- Pt2BaAs (space group I-42d, No. 122), uniaxially strained by -3% along [110]: DFT-LDA volume 26.2 Å³/atom
- ordered BeSn0.5Ge0.5As2 (space group I-4, No. 82), (001)-plane biaxial strain: +1%: HSE06 hybrid DFT lowest optical phonon at the zone centre (negative if imaginary) 94.07 cm⁻¹
- AlIrF6 (space group R-3, No. 148): r2SCAN meta-GGA (remark: without LO-TO splitting) top optical phonon 668 cm-1
- Al4CuIr2 (space group R-3m, No. 166), +1.5% shear, axes [1-100] and [11-20]: HSE06 hybrid DFT calculated band gap 0.00 eV
- AlCd2AgS4 (space group I-42m, No. 121): WC (remark: doubtful: it includes the strain energy of another functional's geometry) energy of formation -0.72 eV/atom
- Cd2MgAs2 (space group P-3m1, No. 164): WC volume 22.1 Å³/atom
- Zn5S4Se (space group I-4): DSH calculated band gap 3.75 eV
- ZnPd2V (space group P4/mmm, No. 123): HSE06 hybrid DFT calculated band gap 0.00 eV
- Ag3B (space group P6322, No. 182), constrained to the Pd3B lattice: LDA (VWN) calculated band gap 0.00 eV
- ZrGeTe (space group P4/nmm): DFT (PBEsol) energy of formation -0.88 eV/atom
- CsCl2 (space group I4/mmm, No. 139): AM05 lowest optical phonon at the zone centre (negative if imaginary) 18.70 cm⁻¹, mean electronic relative permittivity 2.882, long-wavelength refractive index (mean over directions) 1.698, birefringence (extraordinary less ordinary index) 0.576
- D03 Fe3Si: r2SCAN meta-GGA lattice constant a 5.624 Å, density 7.305 g/cm³, mean distance to the nearest neighbour 2.435 Å; vs experiment: a = 5.655 Å (BiF3 type (D03)), density 7.23 g/cm³ (cubic)